First-principles data

CoPdCu2 (P-6m2) was studied in r²SCAN, where its atomic volume equals 12.4 Å³ per atom. Within r2SCAN+rVV10, Ni3Te4 (No. 166) is found to have an atomic volume of 20.9 Å³ per atom.